Relaxed structures from a DFT study of P on N's site next to a vacancy of N in GaN (P63mc)

They can include metastable forms and reference structures, such as a clean host or a free molecule. Learned potentials proposed many of the starting structures, and made any amorphous part.

A periodic cell (Ga78N76P, charge +1), relaxed in HSE06:
155
Lattice="11.1438 -2.7574 5.1846 -1.592 -8.2721 10.3692 6.3679 -5.5148 -10.3692" pbc="T T T"
N 7.956 -6.431 -8.412
Ga 6.365 -7.348 -7.783
N 4.757 -4.602 -5.852
N 6.38 -7.333 -5.808
N 9.543 -7.34 -5.804
N 12.728 -7.346 -5.811
Ga 6.378 -9.178 -5.197
Ga 4.772 -6.425 -5.197
Ga 7.961 -6.412 -5.2
Ga 11.144 -6.422 -5.191
N 6.333 -3.676 -3.327
N 6.382 -9.182 -3.238
N 9.544 -9.188 -3.233
N 12.734 -9.189 -3.235
N 15.915 -9.198 -3.237
N 4.787 -6.424 -3.234
N 11.13 -6.425 -3.23
N 3.177 -3.676 -3.239
Ga 7.959 -4.674 -2.963
Ga 4.767 -10.116 -2.595
Ga 7.961 -10.121 -2.586
Ga 11.16 -10.127 -2.596
Ga 14.326 -10.116 -2.596
Ga 6.291 -7.394 -2.565
Ga 9.633 -7.402 -2.56
Ga 12.745 -7.356 -2.591
Ga 15.905 -7.359 -2.615
Ga 4.771 -4.579 -2.597
P 7.963 -4.639 -0.735
N 6.361 -12.869 -0.638
N 4.757 -10.133 -0.648
N 7.959 -10.12 -0.638
N 11.168 -10.135 -0.648
N 14.333 -10.109 -0.64
N 3.184 -7.351 -0.642
N 6.335 -7.422 -0.645
N 9.583 -7.427 -0.641
N 12.732 -7.354 -0.642
N 4.693 -4.589 -0.643
N 11.229 -4.591 -0.644
N 3.171 -1.833 -0.637
Ga 4.763 -11.963 -0.001
Ga 7.952 -11.955 -0.002
Ga 11.158 -11.968 -0.009
Ga 14.329 -11.948 -0.006
Ga 6.343 -9.251 0.001
Ga 9.58 -9.258 0.005
Ga 12.742 -9.192 -0.004
Ga 4.766 -6.423 0.008
Ga 11.151 -6.424 0.007
Ga 14.324 -6.431 -0.008
Ga 3.125 -3.669 0.005
Ga 1.583 -0.917 0.001
Ga 7.96 -6.673 0.102
Ga 6.179 -3.577 0.065
N 11.153 -11.952 1.942
N 14.333 -11.944 1.95
N 3.182 -9.186 1.941
N 6.364 -9.196 1.943
N 9.565 -9.2 1.949
N 12.74 -9.19 1.95
N 9.544 -14.705 1.954
N 4.768 -11.95 1.952
N 7.96 -11.946 1.952
N 7.959 -6.487 2.017
N 1.592 -6.43 1.951
N 4.778 -6.432 1.956
N 11.138 -6.434 1.955
N 3.172 -3.671 1.963
N 6.336 -3.662 1.996
N 9.583 -3.663 1.995
Ga 6.365 -12.864 2.57
Ga 9.561 -12.866 2.573
Ga 12.739 -12.871 2.585
Ga 4.769 -10.105 2.575
Ga 7.962 -10.102 2.576
Ga 11.153 -10.119 2.592
Ga 14.317 -10.111 2.594
Ga 3.18 -7.352 2.589
Ga 6.347 -7.371 2.624
Ga 9.571 -7.372 2.625
Ga 12.733 -7.352 2.59
Ga 1.584 -4.596 2.596
Ga 4.756 -4.599 2.615
Ga 7.959 -4.601 2.562
Ga 11.163 -4.6 2.614
Ga 3.178 -1.833 2.59
Ga 6.364 -1.822 2.61
N 9.571 -12.87 4.52
N 12.738 -12.868 4.537
N 6.37 -12.846 4.538
N 1.626 -10.111 4.538
N 4.782 -10.089 4.519
N 7.967 -10.086 4.52
N 11.146 -10.112 4.542
N 12.703 -7.355 4.543
N 3.186 -7.347 4.543
N 1.595 -4.588 4.55
N 7.953 -4.6 4.528
N 14.317 -15.628 4.556
N 6.357 -7.357 4.565
N 9.551 -7.355 4.566
N 4.768 -4.595 4.562
N 11.143 -4.599 4.559
Ga 4.736 -11.921 5.109
Ga 8 -11.919 5.11
Ga 12.73 -14.7 5.183
Ga 11.153 -11.947 5.178
Ga 14.322 -11.948 5.177
Ga 3.199 -9.183 5.181
Ga 6.372 -9.196 5.185
Ga 9.559 -9.191 5.189
Ga 12.732 -9.191 5.183
Ga 1.602 -6.428 5.183
Ga 4.772 -6.436 5.192
Ga 7.953 -6.434 5.18
Ga 11.131 -6.433 5.198
Ga 3.181 -3.675 5.18
Ga 6.37 -3.677 5.176
Ga 9.541 -3.685 5.174
N 7.994 -11.949 7.043
N 12.725 -14.7 7.133
N 11.15 -11.947 7.13
N 3.189 -9.195 7.134
N 6.371 -9.209 7.139
N 9.552 -9.197 7.139
N 1.595 -6.431 7.137
N 4.775 -6.441 7.142
N 7.955 -6.437 7.136
N 11.14 -6.429 7.151
Ga 9.557 -12.85 7.772
Ga 12.74 -12.863 7.771
Ga 1.598 -10.111 7.777
Ga 4.78 -10.126 7.77
Ga 7.961 -10.128 7.77
Ga 11.147 -10.109 7.774
Ga 0.004 -7.354 7.777
Ga 3.184 -7.359 7.776
Ga 6.371 -7.367 7.775
Ga 9.547 -7.355 7.773
N 4.738 -10.059 9.726
N 8.006 -10.058 9.726
N 11.16 -10.102 9.73
N 6.379 -7.365 9.728
N 3.176 -7.335 9.728
N 9.567 -7.324 9.728
Ga 11.205 -11.94 10.37
Ga 8.154 -11.848 10.434
Ga 3.156 -9.159 10.367
Ga 6.373 -9.204 10.367
Ga 9.585 -9.151 10.364
N 11.154 -11.947 12.324
N 6.369 -9.197 12.323
N 9.561 -9.185 12.32
Ga 7.964 -10.097 12.979
